We ran HSE06 on r²SCAN geometries on an O atom (bonded to 3 Ga at 1.82 to 1.93 Å) (the highest in coupling of 3 such) in Ga2O3 in the amorphous state (no defects, quench #5) (remark: such values missed their lab check; a learned potential made the glass) and found that its nuclear quadrupole coupling constant C_Q of ¹⁷O is 6.37 MHz.
When GaAlAs2:Te (P-4m2, [Te] = 3.4×10²⁰ cm⁻³, 1.56% of As sites) (ordered alloy phase, periodic dopants in the neutral charge state, undoped r2SCAN lattice vectors, spin-orbit effects omitted) is calculated with TASK on r²SCAN geometries (remark: the same calculation in HSE06 missed its lab check; the sampled k-points may miss some valleys), the Drude effective mass of the pure host with as many conduction electrons on a homogeneous positive background is 0.281 m₀ and the intraband plasma frequency of the pure host at equal electron doping with a homogeneous neutralizing background is 1.30 eV.
We ran ωB97X-D3(BJ) on the post-reaction complex for the gas-phase ligand metathesis WOF4 + Al(C2H5)3 → WO(C2H5)F3 + Al(C2H5)2F (spin multiplicity 1) and found that its d(W–F) for the bond broken by the reaction is 2.21 angstrom, its MBO of the W–F bond that breaks in the reaction is 0.31, its d(Al–C) for the bond broken by the reaction is 3.45 angstrom, its MBO of the Al–C bond that breaks in the reaction is 0.00, its W–C separation for the bond created by the reaction is 2.12 angstrom and its Mayer bond order of the new W–C bond made by the reaction is 1.12.
We ran DFT-LDA on rutile TiO2 with 1 Dy for Ti and 1 Ta for Ti in 16 formula units (lowest arrangement found, stress-free, space group Cm, the ideal rutile cell's axes a ≤ b, single domain at 0 K and fixed strain) (remark: the same calculation in r2SCAN+rVV10 missed its lab check; the rutile cell can't hold a distortion that may lower it; a very soft mode makes the permittivity uncertain along one axis; functionals disagree on how polar it is; the cell is polar, so this may be a frozen ferroelectric's response; undoped rutile TiO2 comes out much too soft) and found that its avg. static dielectric constant κ is 700, its static k-value in the a direction is 338, its b-axis static dielectric constant is 338 and its total (ionic + electronic) dielectric constant in the c direction is 1420.
When the band of the Si-O stretch of O bonded to Hf and Si (mixed with the Hf-O stretch of O bonded to Hf and Si; one mode per cell) at the reacting site before the step O-HfCl3* + iPrOH → O-HfCl2(OiPr)* + HCl (earlier: HfCl4 binds at O-H and loses Cl as HCl) on low-cristobalite SiO2(101) (single-silanol coverage: 4.9 nm⁻²) (slab model with a cell area of 1.6 nm²) is calculated with rev-vdW-DF2, the mean bond length ⟨r⟩ of the stretching bonds is 1.631 angstrom.
When the point defect Se(O) in monoclinic tungstia (WO3) in P21/c (occupying 4e with 2 W neighbours at an average 1.97 Å) is calculated with r²SCAN with HSE06 band edges (remark: a lower state may be missing; a charge may not be stable; an unsure finite-size correction; the host's gap is unsure), the (+4/+6) charge transition level above the VBM is 2.21 eV and the (+4/+6) charge transition level below the CBM is 0.90 eV.
When a Ga atom (bonded to 4 O; 2.35 Å from the defect) at an O vacancy (charge +2; the missing O was bonded to 2 Ga and 1 Zn; nearest metals Zn at 2.0 Å, Ga at 2.4 Å, Ga at 3.0 Å, Zn at 3.5 Å and In at 3.6 Å) in a-In–Ga–Zn–O with cation ratio In:Ga:Zn = 1:4:1 is calculated with LAK on r²SCAN geometries (remark: such values missed their lab check; a learned potential made the glass), the ⁷¹Ga QCC (C_Q) is 34.1 MHz.
We ran DFT (PBEsol) on a single adatom of W on Cu(100) with one quarter of its top-layer sites taken by Ga (remark: the same calculation in r2SCAN+rVV10 missed its lab check on metal adatoms; the adatom is metastable, as it's lower once it enters or rearranges the surface; functionals disagree on its spin; the added element's arrangement is assumed) and found that its ΔE_ads from the free atom (negative = exothermic) is -4.142 eV.
We ran r2SCAN meta-GGA on a Ga atom (bonded to 5 O at 1.89 to 1.98 Å) in amorphous gallium-zinc oxide (2:1 Ga:Zn) (no defects, quench #3) (remark: such values missed their lab check; a learned potential made the glass; the sign means little, as η is near 1) and found that its ⁷¹Ga QCC (C_Q) is 7.2 MHz and its quadrupolar asymmetry parameter η_Q is 0.95.
When Al on Ga's site next to P on N's site in wurtzite GaN in P63mc (net spin 1 μB at charge +1 and 0 μB at charge 0) is calculated with DD-r²SCAN (remark: the pair isn't bound at some charges; from an extrapolated curve; such values missed their lab check), the E(q = +1, R_eq of q = 0) − E(q = +1, R_eq of q = +1) is 0.37 eV and the Huang-Rhys parameter for charge state +1, from the relaxed geometry of charge state 0 is 8.0.
We ran rev-vdW-DF2 on the band of the symmetric B-H stretch of BH2 bonded to Si (one mode per cell) at the reacting site after the step BH3(g) → BH2* + H* (at the two atoms of one dimer (bare Si and bare Si)) on clean Si0.25Ge0.75(001)-2×1 slab (slab model with a cell area of 2.5 nm²) (remark: the product may have lower forms) and found that its harmonic normal-mode frequency is 2496 1/cm.
We ran detailed balance with unit sticking on optB88-vdW//rev-vdW-DF2 on Al(N(CH3)2)2(EtCp) adsorbed on Al-terminated Ni2Al3(10-11) (remark: the same calculation in rev-vdW-DF2 missed its lab check on binding energies; an adsorbate's ring lies on the surface, and has nearly left its metal) and found that its log10(k_des/s⁻¹) at 200 °C is -14.5, its log10(k_des/s⁻¹) at 300 °C is -8.1 and its log10(k_des/s⁻¹) at 400 °C is -3.6.
We ran harmonic transition-state theory on r²SCAN+rVV10//rev-vdW-DF2 on the reaction Ru(CH2CHCH2)2* → Ru(CH2CHCH2)(CH2CCH2)* + H* on Ru(0001) (remark: the same calculation in rev-vdW-DF2 missed its lab check on barriers) and found that its log10 k_f(200 °C) in s⁻¹ is 8.3, its log10 k_f(300 °C) in s⁻¹ is 9.1, its log10 k_f(400 °C) in s⁻¹ is 9.7 and its 300 °C reverse rate constant per site at unit coverages, log10(k/s⁻¹) is 4.3.
We ran r²SCAN with HSE06 band edges on interstitial Au in ferroelectric LiNbO3 in R3c (remark: a lower state may be missing; spin-orbit coupling matters here, and is left out; less sure for a partly filled d or f shell; an unsure finite-size correction; the host's gap is unsure; the guest may have taken a host atom's site) and found that its (+3/+5) charge transition level above the VBM is 1.92 eV and its (+3/+5) charge transition level below the CBM is 3.11 eV.
When the point defect Y(Al) in cubic AlOs in Pm-3m is calculated with r2SCAN meta-GGA, the q_Bader(Y) is 1.48 e, the Y site moment, m(Y) is 0 μ_B, the relaxation volume ΔV_rel is 12.7 Å³, the minimum Y-Os distance is 2.73 angstrom and the minimum Y-Al distance is 3.01 angstrom.
We ran r²SCAN ΔSCF on r²SCAN+rVV10 geometries on a surface O atom (bonded to Ga and In, and to Ga of the adsorbate; 0.4 Å below the adsorbate-free surface's top heavy atom; one of 2 alike) beside the adsorbed product of the step O-H* + O-GaMe2* → (O)2GaMe* + CH4 (earlier: GaMe3 binds at O-H and loses Me as CH4) on a-InGaZnO4 (6.9 OH/nm²) (areal coverage of 0.86 per square nanometer) (remark: its lab check passed, but had no case like this; one small patch, and a learned potential made the glass; the surface is metastable, as it has a lower form; the product may have lower forms) and found that its O 1s BE (vs. E_vac of the adsorbate-free surface, one-point calibration to experiment) is 535.26 eV, its ΔE_B(O 1s) relative to the substrate line is 0.71 eV, its initial-state O 1s chemical shift referenced to the substrate signal is 0.32 eV and its final-state term of ΔE_B(O 1s) relative to the substrate peak is 0.39 eV.
When an O atom (bonded to 1 Ga and 2 Zn; 2.68 Å from the defect) at an O vacancy (charge 0; the missing O was bonded to 4 Zn; nearest metals Zn at 1.5 Å, Zn at 1.7 Å, Zn at 2.4 Å, Zn at 2.9 Å and Zn at 3.0 Å) in amorphous gallium-zinc oxide (1:5 Ga:Zn) is calculated with r2SCAN meta-GGA (remark: not checked against measurements; a learned potential made the glass; includes a lasting rearrangement of the glass; with the core hole its sign may differ), the O 1s BE shift (initial state only) vs. mean O BE of the defect-free film is -0.36 eV and the O 1s binding energy shift in the initial-state approximation, relative to the same atom without the defect is 0.26 eV.
We ran G0W0@ωB97X-D3(BJ)//ωB97X-D3(BJ) on gaseous In(SH)3 (name: tris(sulfanyl)indium) and found that its binding energy of occupied level 1, counted from the highest, with levels of like energy grouped is 9.9 eV.
We ran HSE06 hybrid DFT on HfO2 (orthorhombic, Pca21, polar) with 3.12% of the anions replaced by S (Hf32O62S2 periodic cell, no epitaxial constraint, relaxed lattice) (remark: not checked against measurements) and found that its cell length a is 5.274 angstrom, its lattice constant b is 5.073 angstrom and its cell length c is 5.077 angstrom.
We ran r²SCAN+rVV10 on strontium- and hafnium-codoped wurtzite GaN, with 8.33% and 8.33% of cation sites occupied, respectively (zero stress, single Ga40Sr4Hf4N48 SQS, monodomain state) and found that its e33^clamped-ion is -0.85 C/m2, its relaxed-ion minus clamped-ion piezoelectric constant e33 is 1.77 C/m2 and its clamped-ion component C33 of the elastic tensor is 399 GPa.
We ran r2SCAN meta-GGA on the C(O)-Ta(Hf) complex in m-hafnium(IV) oxide (O site (4 × Hf, 2.14–2.25 Å), q = -1) and found that its average Bader charge of 2 O atoms 2.3 Å from the defect center (lower-valued of 2 types at that distance) is -1.33 e, its net Bader charge of one oxygen atom located 2.3 Å from the center of the defect, for the higher-valued of 2 kinds of site there is -1.27 e, its Bader charge of one O atom 2.6 Å from the defect center is -1.28 e, its Bader charge of one Hf atom 2.6 Å from the defect center is 2.53 e, its Bader charge of one Hf atom 2.7 Å from the defect center is 2.55 e and its Bader charge of one O atom 2.7 Å from the defect center is -1.34 e.
We ran r²SCAN ΔSCF on r²SCAN+rVV10 geometries on a surface Zn atom (bonded to 3 O, and to O of the adsorbate; 1.4 Å below the adsorbate-free surface's top heavy atom) beside intact adsorbed iPrOH on hydroxylated (0001) slab of wurtzite ZnO (bridging OH: 5.6 nm⁻²) (areal coverage of 0.92 per square nanometer) (remark: the slab has an unscreened polarization field; the slab's own field lowers the top's lines by roughly 0.2 eV against the substrate's; at best metastable, as a reacted form is lower; a bond of the surface opens) and found that its ΔE_B(Zn 2p3/2) relative to the substrate line is 0.13 eV and its initial-state Zn 2p3/2 chemical shift referenced to the substrate signal is -0.01 eV.
When the reaction Ti(N(CH3)2)(NH3)(Cp)* → Ti(N(CH3)2)(Cp)* + NH3* on N/Ti-terminated TiN(100) is calculated with rev-vdW-DF2 (remark: this method missed its lab check), the activation energy from the adsorbed reactant is 0.06 eV.
When the aqueous reaction H2O2 + Si(OH)3(Ge(SiH3)3) → H2O + Si(OH)3(OGe(SiH3)3) (undissociated molecules at 1 mol/L in pure water, no explicit solvent) is calculated with LC-ωPBE-D3(BJ)/SMD//B3LYP-D4 (remark: checked against only a few measurements), the Gibbs free energy of reaction at 25 °C is -431.9 kJ/mol.
We ran r2SCAN meta-GGA on the point defect F(i) in hexagonal rhenium (Re) in P63/mmc (lowest-energy site, F coordinated by 4 Re) and found that its F vibrational energy ħω (lowest of three modes, frozen host lattice) is 60 meV, its second-lowest of the three local vibrational mode energies of F (host atoms fixed) is 60 meV and its highest vibrational mode energy ħω of F (host atoms fixed) is 79 meV.
When the Ga(Zr)-N(O) complex in monoclinic zirconium(IV) oxide in P21/c (charge -1, spin 1/2, on the O site with 3 Zr at a mean 2.09 Å, about C1 symmetry, nucleus: O with 3 Zr at 2.04 to 2.17 Å, 2.96 Å from the atom with the most spin) is calculated with r²SCAN on HSE06 geometries (remark: this charge is never the stable one), the ¹⁷O quadrupole coupling constant is -0.59 MHz and the Voronoi atomic spin population ρ is 0.025 electrons.
We ran DD-PBE0 on r²SCAN+rVV10 geometries on perovskite SrHfO3 with 1 Na for Sr and 1 F for O in 8 formula units (lowest arrangement found, stress-free, space group Pm) (remark: not checked against measurements) and found that its theoretical E_gap is 6.46 eV.
We ran HSE06 on r²SCAN geometries on an O atom (bonded to 2 In and 2 Zn; 2.74 Å from the defect) at an O vacancy with one H 2.2 Å away (charge -1; as H on metal; the missing O was bonded to 2 In and 1 Zn; the metals nearest to the vacant site are In at 1.6 Å, In at 1.8 Å, Zn at 2.3 Å, In at 3.2 Å and In at 3.3 Å) in amorphous In-Zn oxide (In:Zn = 1:1) (remark: such values missed their lab check; a learned potential made the glass; the structure isn't a minimum in HSE06; it may ionize in a larger cell; metals trap two of the electrons, and in HSE06 such forms are almost never as stable as charge +1) and found that its nuclear quadrupole coupling constant C_Q of ¹⁷O is 1.56 MHz.
When a single Ag adatom on Au(111) under 3% of biaxial tension is calculated with transition-state theory on r²SCAN+rVV10 (remark: not checked against measurements; only a scale, as the barrier is under 3 kT), the jump rate per path along the easiest diffusion direction at 250 °C is 2.1e+11 s⁻¹ and the jump rate per path along the easiest diffusion direction at 400 °C is 3.4e+11 s⁻¹.
When an O atom (bonded to 2 In and 2 Ga; to 1 In and 2 Ga without the defect; 3.26 Å from the defect) at an O vacancy holding one H (charge -1; as H on metal; the missing O was bonded to 1 In, 1 Ga and 1 Zn; nearest metals In at 1.9 Å, Ga at 2.0 Å, Zn at 2.4 Å, In at 2.5 Å and Ga at 3.0 Å) in amorphous In-Ga-Zn oxide (In:Ga:Zn = 3:2:1) is calculated with r2SCAN meta-GGA (remark: not checked against measurements; a learned potential made the glass; it may ionize in a larger cell; metals trap two of the electrons, and in HSE06 such forms are almost never as stable as charge +1; includes a lasting rearrangement of the glass; without the cell's charged background, about 0.2 eV higher per unit of positive charge; with the core hole its sign may differ), the O 1s BE shift (initial state only) vs. mean O BE of the defect-free film is 0.15 eV and the O 1s binding energy shift in the initial-state approximation, relative to the same atom without the defect is 0.24 eV.
We ran LC-ωPBE-D3(BJ)/SMD//B3LYP-D4 on the GeH2(SiH3)-H cluster modelling SiGe, with its Ge-H bond oxidized by H2O2 + HF in aqueous solution (3 extra explicit H2O, preassociated etchant at 1 mol/L, concerted oxidation) (remark: this method missed its lab check) and found that its G_rel of the reactant complex (RC) at 25 °C, with the infinitely separated reactants set to zero is 22.9 kJ/mol, its relative Gibbs energy of the TS referenced to separated reactants (Ge-O forms, H-O forms, Ge-H breaks, O-O breaks, H transfers, 25 °C) is 171.5 kJ/mol and its free energy of the product complex with respect to the isolated reactants at 25 °C is -350.0 kJ/mol.
We ran r2SCAN meta-GGA on a Ga atom (bonded to 5 O; 2.87 Å from the defect) at interstitial H (charge +1; as a hydroxyl; nearest metals Ga at 2.5 Å, In at 2.6 Å, Ga at 2.7 Å, In at 2.9 Å and Ga at 2.9 Å) in a-In–Ga–Zn–O with cation ratio In:Ga:Zn = 2:3:1 (remark: such values missed their lab check; a learned potential made the glass) and found that its ⁷¹Ga QCC (C_Q) is -17.4 MHz and its quadrupolar asymmetry parameter η_Q is 0.47.